Computed values

According to DFT-HSE06, CsWCl6 in C2/c has a calculated least direct gap of 1.34 eV. According to DFT-r2SCAN, Mo2Ni6Rh in C2/m has a mean Bader charge (Mo) of 0.82 e, a mean Bader charge (Ni) of -0.18 e and a mean Bader charge (Rh) of -0.56 e. At the r2SCAN+U+rVV10 shifted to the HSE06 gap level, CuMn5O12 in C2/m, #12 shows a calculated onset above band gap of 0.40 eV, an onset of direct absorption at 10 per μm of 2.44 eV, a direct absorption at 589 nm of 0.00 per μm and an efficiency of an ideal solar cell 0.5 μm thick by direct absorption of 14.4 %. At the DFT-r2SCAN level, Li3HfV2Se6 in C2/m, #12 shows an energy above hull of 1 meV/atom, a cohesive energy of 4.30 eV/atom, a density of 5.53 g/cm³ and a formation energy with spin-orbit coupling of -1.334 eV/atom. According to DFT-r2SCAN, Pd8In2S in Immm, #71 has a resistivity times mean free path along worst axis of 21.7 ×10⁻¹⁶ Ω m². At the DFT-r2SCAN level, ordered Na1.5Li0.5RuO3 in C2/m, #12 shows a Neel temperature of 78 K, a mean field temperature of 277 K, a Curie Weiss temperature of 205 K, a magnon bandwidth of 122 meV and a fastest magnon speed of 15 km/s. According to DFT-r2SCAN, the 119Sn Mössbauer spectrum of ordered SrSn1.5Ge0.5 in Pmm2, #25 has a mean isomer shift against CaSnO3 or SnO2 of 2.26 mm/s. At the DFT-r2SCAN level, Ba8RhAgAu2 in P2/m, #10 shows a volume of 47.6 Å³ per atom. According to DFT-HSE06, AuCl (gold monochloride) in I4_1/amd, #141 has a calculated least direct gap of 2.14 eV, a calculated band gap with spin-orbit coupling of 1.78 eV and a calculated least direct gap with spin-orbit coupling of 1.78 eV. According to DFT-r2SCAN, Mg4Cu3Au in P4/mmm, #123 has an interband ε2 (3 eV) of 4.2 and an interband ε2 (5 eV) of 3.4. At the DFT-r2SCAN level, CaPd2SnSb in P4/nmm, #129 shows a colour CIELAB (L*) of 81, a colour CIELAB (a*) of -3, a colour CIELAB (b*) of 34 and a colour CIELAB (C*) of 35. According to r2SCAN+rVV10, BaBSe3 in C2/m, #12 has a unscreened plasma energy of free electrons of 3.54 eV, a least unscreened plasma energy over polarisations of 0.08 eV, a lowest plasmon of 2.56 eV, an interband onset of 3.09 eV, a width of clear window above plasmon of 0.53 eV and a sunlight absorbed by an opaque piece of 65 %. At the DFT-r2SCAN level, Y2ScGa in P4/mmm, #123 shows a largest spin moment within a sphere of 0.83 μB. According to DFT-r2SCAN, Na4Sc3AlO8 in R-3m, #166 has a mean electron effective mass of 0.89 electron masses. According to DFT-r2SCAN, LaLuNi2Si4 in Amm2, #38 has a volume of 16.7 Å³ per atom. According to DFT-r2SCAN, Pd8Zn in I4/mmm, #139 has an elastic constant (C11) of 262 GPa, an elastic constant (C12) of 114 GPa, an elastic constant (C13) of 165 GPa, an elastic constant (C33) of 215 GPa, an elastic constant (C44) of 77.8 GPa and an elastic constant (C66) of 27.1 GPa.